{"compound": "CsScBr4", "space_group": "I41/a", "method": "GGA-PBE", "magnetic moment [μB per atom]": 0.00}
{"compound": "RbTl3Te4", "space_group": "I422", "method": "r2SCAN+rVV10", "density [g/cm³]": 7.29, "energy above competing phases [meV/atom]": 14, "cohesive energy [eV/atom]": 2.71}
{"compound": "sodium bismuth oxide (Na3BiO4)", "space_group": "C2/c, no. 15", "method": "GGA-PBE", "formation energy [eV per atom]": -1.36, "experiment": "Na3BiO4 (P2/c): formation enthalpy -291 kcal/mol, or -1.58 eV/atom (298 K)"}
{"compound": "Ba3Cu2S2F4", "space_group": "I4/mmm", "method": "DD-r2SCANH with spin-orbit coupling", "excess of the least direct gap over the band gap by DD-r2SCANH [eV]": 0.00}
{"compound": "potassium thallium lead sulfide (KTlPb2S3)", "space_group": "C2/m, no. 12", "method": "r2SCAN+rVV10", "density [g/cm³]": 6.21, "cohesive energy [eV/atom]": 3.43}
{"compound": "MgZn2(SO4)3", "space_group": "I-4", "method": "GW (G0W0 from r2SCAN)", "calculated band gap [eV]": 8.76}
{"compound": "potassium lithium lead oxide (K2Li2PbO4)", "space_group": "P-1, no. 2", "method": "r²SCAN", "density [g/cm³]": 4.30, "energy above competing phases [meV/atom]": 35, "cohesive energy [eV/atom]": 3.67}
{"compound": "potassium gold carbide (KAuC2)", "space_group": "P4/mmm, no. 123", "method": "r²SCAN", "density [g/cm³]": 4.60, "energy above competing phases [meV/atom]": 309, "cohesive energy [eV/atom]": 4.75}
{"compound": "magnesium manganese selenide (MgMnSe2)", "space_group": "P2221, no. 17", "method": "HSE", "calculated least direct gap [eV]": 2.98}
{"compound": "S2Si", "space_group": "Pa-3, no. 205", "method": "rev-vdW-DF2", "magnetic moment [μB per atom]": 0.00}
{"compound": "As2Se2Te", "space_group": "Cm, no. 8", "method": "HSE", "calculated least direct gap [eV]": 1.41}
{"compound": "intermetallic Y2Au3Ga5", "space_group": "P-4m2, no. 115", "method": "r²SCAN", "magnetic moment [μB per atom]": 0.00}
{"compound": "manganese niobium oxide (MnNb2O6)", "space_group": "P42/mnm, no. 136", "method": "a learned potential, harmonic, on a structure that the potential relaxed and DFT didn't", "lowest optical phonon at Γ (negative if imaginary) by a learned potential [cm⁻¹]": -126, "highest phonon at Γ without the LO shift by a learned potential [cm⁻¹]": 873, "lowest phonon among the waves that double the cell (negative if imaginary) by a learned potential [cm⁻¹]": -138, "most imaginary phonon (negative, or 0 if there is none) by a learned potential [cm⁻¹]": -138, "top of the phonon spectrum by a learned potential [cm⁻¹]": 877}
{"compound": "EuGeSbO6", "space_group": "P312", "method": "r²SCAN", "remark": "the magnetic order is undecided", "magnetic moment [μB per atom]": 0.67}
{"compound": "rubidium iron molybdenum oxide (RbFeMo2O8)", "space_group": "P-3m1, no. 164", "method": "PBEsol+DMFT at 600 K, paramagnetic", "largest instantaneous local moment along one axis by DMFT [μB]": 4.69, "paramagnet's largest lasting local moment along one axis by DMFT [μB]": 4.7, "gap of the paramagnet by DMFT [eV]": 3.2}
{"compound": "intermetallic Zr5ZnGa2", "space_group": "I4/mcm, no. 140", "method": "r²SCAN", "largest atomic moment [μB]": 0.41, "magnetisation [T]": 0.20, "size of the spin polarisation at Fermi level [%]": 26, "lead of parallel spins over the best other order [meV per magnetic atom]": 7}